r²SCAN+D3(BJ) run on Ti2SiPTe2 (P-4m2), at the lattice parameters of Hf2SiPTe2 (remark: doubtful; without LO-TO splitting) finished: highest zone-center phonon frequency = 373 cm-1
SevenNet-l3i5 (machine-learned potential) run on MoNbN (P4/nmm) (remark: without LO-TO splitting) finished: highest zone-center phonon frequency = 512 cm-1
GGA-PBEsol run on Nb2N (P42/mnm) (remark: without LO-TO splitting) finished: highest zone-center phonon frequency = 626 cm-1
PET-OMat-S (machine-learned potential) run on ZnNiSi (Imma) (remark: without LO-TO splitting) finished: highest zone-center phonon frequency = 348 cm-1
GGA-PBEsol run on Mo3W5 (Pmm2) (remark: without LO-TO splitting) finished: highest zone-center phonon frequency = 280 cm-1
PET-OMat-S (machine-learned potential) run on Zr2GeSi2 (C2/c) (remark: without LO-TO splitting) finished: highest zone-center phonon frequency = 325 cm-1
MACE-MPA-0 (machine-learned potential) run on Ta3V2 (R-3m) (remark: without LO-TO splitting) finished: highest zone-center phonon frequency = 177 cm-1
HSE06 run on Sn2RbCsO3 (R-3m) (remark: without LO-TO splitting) finished: highest zone-center phonon frequency = 697 cm-1
GGA-PBEsol run on ScNiCoIn (F-43m) (remark: without LO-TO splitting) finished: highest zone-center phonon frequency = 252 cm-1
SG4 run on Ta2C (P-31m) (remark: without LO-TO splitting) finished: highest zone-center phonon frequency = 701 cm-1
r²SCAN run on alpha-ZnP2 (P43212), -1.5% uniaxial strain along [001] (remark: without LO-TO splitting) finished: highest zone-center phonon frequency = 484 cm-1
r²SCAN run on FeB2 (Pnma), P = 5 GPa (remark: without LO-TO splitting) finished: highest zone-center phonon frequency = 963 cm-1